NaSn3SbTe5 in R3m, gap: HSE06, wavelength: 589, thickness: 500 by r2SCAN+rVV10 -> calculated Kane energy of the transition across the least direct gap 0.26 eV
cesium silver bismuth bromide (Cs2AgBiBr6) in Fm-3m by an optimally tuned hybrid (PBE-based, with a spin-orbit correction) -> calculated excess of the least direct gap over the band gap, by the optimally tuned hybrid 0.64 eV
barium thallium oxide (Ba2TlO) in I4/mcm by PBE -> energy of formation -1.47 eV/atom
nickel rhodium oxide (NiRh2O4) in Fd-3m by r2SCAN -> calculated band gap 0.79 eV
barium beryllium oxide (Ba2BeO3) in Cmcm by r2SCAN -> net moment 0.00 μB/atom
cobalt scandium tantalum nitride (Co2ScTaN4) in P-3m1 by r2SCAN+rVV10 -> energy of formation -0.90 eV/atom
potassium bismuth nickel oxide (KBiNi2O4) in P4/mmm by r2SCAN+rVV10 -> bulk modulus 104 GPa
barium yttrium manganese phosphide (BaYMn4P4) in P4/mmm by r2SCAN -> volume 18.4 Å³/atom
GdGaTeO6 in P-31c by PBE -> energy of formation -1.98 eV/atom
Mo-Mn-Co-Ga compound MoMnCo4Ga2 in P4/mmm by r2SCAN -> density 8.89 g/cm³, cohesive energy 4.38 eV/atom, states at Fermi level 0.325 per eV per atom
strontium manganese technetium oxide (Sr2MnTcO5) in Ima2 by r2SCAN+U -> volume 14.0 Å³/atom
calcium cobalt ruthenium boride (CaCo2RuB2) in Cmmm by r2SCAN -> largest atomic moment 0.71 μB, magnetisation 0.00 T, size of the spin polarisation at Fermi level 0.0 %, lead of parallel spins over the best other order -12 meV per magnetic atom
KHSO4 in P212121 by r2SCAN+rVV10 -> energy of formation -1.69 eV/atom; vs observed: KHSO4 (Pbca): formation enthalpy -1160.6 kJ/mol (298.15 K)
Ni-In-Ga compound Ni2InGa2 in P-3m1 by r2SCAN -> density 8.17 g/cm³, energy above competing phases 69 meV/atom, cohesive energy 3.77 eV/atom, states at Fermi level 0.30 per eV per atom
barium titanium oxide (BaTi2O5) in C2 by r2SCAN -> net moment 0.00 μB/atom
sodium chromium oxide (Na2CrO3) in C2/c by r2SCAN+U (remark: the magnetic order is undecided) -> net moment 0.00 μB/atom